PET-OMAD-S (machine-learned potential) run on Sn2Pb5S5Se2 [R3m], +3% (10-10) biaxial strain finished: volume = 26.5 A^3/atom
GGA-PBEsol run on lead zirconium niobium oxide (Pb2ZrNbO6) [P4/mmm], under uniaxial strain of +3% in the [110] direction, other dimensions fixed (remark: doubtful) finished: energy relative to the unstrained structure = 9.123 meV/atom
GGA-PBE run on Hf4CN3 [Cmmm], +1% (001) biaxial strain finished: largest C–ligand distance in the first coordination shell = 2.279 Å, relative change in the (001) interplanar spacing = -0.592 %
r²SCAN run on palladium platinum silicide (PdPtSi) [P-62m], cell parameters taken from PdNiSi finished: DOS within ~0.2 eV of E_F = 0.148 states/eV per atom
LDA (VWN) run on Sn4SeS3 [Pm] finished: directional harmonic mean hole mass ⟨1/m_h*⟩⁻¹ = 0.344 m₀
GGA-PBE run on Mn [Im-3m] (remark: doubtful) finished: magnetic moment per atom = 0.81 μB/atom
GGA-PBE run on intermetallic TiTaCo6 [P4/mmm], +1.5% [100] uniaxial strain finished: DOS within ~0.2 eV of E_F = 1.103 states/eV per atom
PET-OMat-S+D3(BJ) (machine-learned potential) run on Al3As2Sb [P3m1], -4.5% biaxial strain in the (11-20) plane, other dimensions held finished: energy relative to the unstrained structure = 53.83 meV/atom, ⟨σ_∥⟩ (tension positive) = -8.360 GPa
GGA-PBEsol run on ferroelectric LiNbO3 [R3c], -2% uniaxial strain along [1-100] (remark: doubtful) finished: m_e* = 1.22 m₀
optB88-vdW run on ZnGeS2 [P4mm] (remark: without LO-TO splitting) finished: highest-frequency Γ mode without LO–TO splitting = 299 1/cm
GGA-PBE run on Na3ClI2 [P-3m1], +1.5% (0001) biaxial strain (remark: without LO-TO splitting) finished: highest-frequency Γ mode without LO–TO splitting = 179 1/cm
GGA-PBE run on Hf3TiN4 [Cmmm], +2% biaxial strain in the (100) plane, other dimensions held finished: calculated bandgap energy = 0.00 eV
vdW-DF-C09 run on CoI2 [C2/m] finished: magnetic moment per atom = 0.14 μB/atom
DFT-LDA run on zinc blende SnGe finished: modulus of rigidity (Hill average) = 37.18 GPa, E_VRH = 91.26 GPa, C11 = 91.87 GPa, C12 = 37.73 GPa, C44 = 45.99 GPa
rev-vdW-DF2 run on ZrBeCTe [R3m] finished: DOS within ~0.2 eV of E_F = 0.708 states/eV per atom, ⟨v_F⟩ = 3.717 10⁵ m/s
DFT-LDA run on silver indium antimonide (AgInSb2) [P-6m2] finished: bulk modulus K = 65 GPa
PBE+D3 run on AlGaPSb [P3m1] finished: C33 = 139.9 GPa, C44 = 28.33 GPa, Hill-averaged Poisson ratio = 0.258, Vickers hardness (empirical model) = 5.483 GPa, v_L (polycrystal) = 5.186 km/s, transverse sound velocity v_t of the polycrystalline aggregate = 2.963 km/s
GGA-PBE run on bcc Mo, under 5 GPa finished: DOS within ~0.2 eV of E_F = 0.618 states/eV per atom, ⟨v_F⟩ = 7.995 10⁵ m/s
r²SCAN run on WSeO6 [P4/mmm], cell parameters taken from WMoO6 finished: DOS within ~0.2 eV of E_F = 0.498 states/eV per atom
HSE06@PBE run on MoSeTe, 2D sheet, +1.2% in-plane uniaxial strain perpendicular to the shortest lattice vector finished: electron affinity χ = 3.57 eV
PET-OMat-S (machine-learned potential) run on AgNiSe2S2 [P2/m] (remark: without LO-TO splitting) finished: highest-frequency Γ mode without LO–TO splitting = 437 1/cm
SevenNet-0+D3(BJ) (machine-learned potential) run on ZrPtSe4 [P2/m] finished: frequency of the lowest Γ-point optical mode (negative values denote imaginary frequencies) = -28.07 1/cm
GGA-PBEsol run on magnesium zinc oxide (MgZnO2) [P3m1], under uniaxial strain of +2% in the [0001] direction, other dimensions fixed finished: energy relative to the unstrained structure = 1.981 meV/atom, σ_uniaxial (tensile > 0) = 3.500 GPa
GGA-PBEsol run on iron cobalt nickel boride (Fe2CoNiB4) [Pm] finished: volume = 7.7 A^3/atom